Simulation summary

CdSeTe₄Zn₄ (No. 44), Al dopant on a Zn site, 4d site at (0, 0.4, 0.03), at the chemical potential limit giving the lowest defect formation energy by r2SCAN+rVV10 with HSE06 band edges => E_form (EF at midgap) 0.25 eV
alpha-B₂CuO₆Sr₂ by r²SCAN => B–O nearest-neighbor distance 1.36 Å, Cu–O nearest-neighbor distance 1.93 Å, Sr–O nearest-neighbor distance 2.51 Å
NbSi₆Ti₂(010) surface (No. 21), outermost layer 2 Si, subsurface Si by r²SCAN => workfunction 4.36 eV
AlBa₂InO₅ (No. 194), migration of the O vacancy, ion charge: -2, path: the easiest that leads in all three directions by r2SCAN on a learned potential's paths => 3D migration barrier 3.33 eV
Ca3YSe4 (Cmmm), (110) surface, ending in half a plane of Ca over 2 Se by r2SCAN+rVV10 => workfunction 3.01 eV
1T-S₂Ti, N dopant on a S site by HSE06 => (0/-1) charge transition level above the VBM 0.00 eV, (0/-1) charge transition level below the CBM 0.62 eV
tetragonal O₃SnSr (No. 140), Sn self-interstitial by DD-RSH-CAM (remark: further charges may be stable) => (+4/+2) charge transition level above the VBM 3.13 eV, (+4/+2) charge transition level below the CBM 1.68 eV, (+2/+1) charge transition level above the VBM 4.76 eV, (+2/+1) charge transition level below the CBM 0.05 eV, (+1/0) charge transition level above the VBM 4.80 eV, (+1/0) charge transition level below the CBM 0.01 eV
Li₂Mg₂O₁₂S₃ (No. 60), N dopant on an O site, Wyckoff 8d, x = 0.18, y = 0.17, z = 0.74 by HSE06 => (+1/0) charge transition level above the VBM 0.92 eV, (+1/0) charge transition level below the CBM 6.85 eV, (0/-1) charge transition level above the VBM 3.03 eV, (0/-1) charge transition level below the CBM 4.74 eV